Simulation summary

With rMS-RPBEl, we obtain for a (111) film of Mn3Sb (about 9 Å thick, with Fe for the outermost Mn) a total magnetic moment per atom of 1.69 μB/atom.
Calculations on Co8Ir(001) in I4/mmm (5.3 Å film) with DFT-r2SCAN yield a total magnetic moment per atom of 1.84 μB/atom.
Calculations on KH2MnPO5(100) in Pmn2_1 (8.5 Å film) with r²SCAN+SOC (remark: not the ground state) yield a total magnetic moment per atom of 0.50 μB/atom.
With DFT-HSE06, we obtain for B35 iron germanide(10-11) (7.7 Å film) a total magnetic moment per atom of 1.23 μB/atom.
With DFT-HSE06, we obtain for Cu2Ag3Co(100) in C2/m (12.3 Å film) a total magnetic moment per atom of 0.32 μB/atom.
Calculations on Cu2Pd5AgFe in Fmm2 with DFT-PBEsol yield a total magnetic moment per atom of 0.47 μB/atom.
With DFT-r2SCAN, we obtain for Cu2NiCo(11-20) in R-3m (6.2 Å film) a total magnetic moment per atom of 0.60 μB/atom.
Calculations on CmO2 in Fm-3m with LDA+U yield a total magnetic moment per atom of 2.00 μB/atom.
With DFT-HSE06, we obtain for CoBaO2 in P3_121 a total magnetic moment per atom of 0.75 μB/atom.
Calculations on the (110) surface of MnRhSb in F-43m (8.5 Å film) with DFT-r2SCAN yield a total magnetic moment per atom of 1.37 μB/atom.
Calculations on Mn2YPN(100) in Cmcm (3.6 Å film) with PBEsol+SOC yield a total magnetic moment per atom of 1.63 μB/atom.
With r²SCAN+rVV10, we obtain for a sheet of NiRe2O8 in P-3m1 (1 layer) a total magnetic moment per atom of 0.18 μB/atom.
With DFT-r2SCAN, we obtain for CuDyOSe in P4/nmm (remark: not the ground state) a total magnetic moment per atom of 1.24 μB/atom.
With BLYP, we obtain for a (010) film of Ni3Pt3Co (about 7 Å thick (on the ordered crystal's own axes), with Au for the outermost Pt) a total magnetic moment per atom of 0.68 μB/atom.
Calculations on ZnMn2V(110) in P4/mmm (6.2 Å film) with DFT-r2SCAN (remark: doubtful) yield a total magnetic moment per atom of 1.19 μB/atom.
With DFT-r2SCAN, we obtain for MoRbPO5Cl(100) in P4/nmm (6.5 Å film) a total magnetic moment per atom of 0.11 μB/atom.